{"compound": "InMe3 adsorbed on Ir(111), with a quarter layer of O in fcc hollows (2×2)", "system": "undissociated, 0.98 molecules/nm²", "method": "r²SCAN+rVV10", "remark": "at best metastable, as a reacted form is lower in r2SCAN+rVV10", "shortest In(adsorbate)-Ir(surface) bond length [Å]": 3.16, "largest-magnitude change in In-C bond length on adsorption (signed) [Å]": 0.040}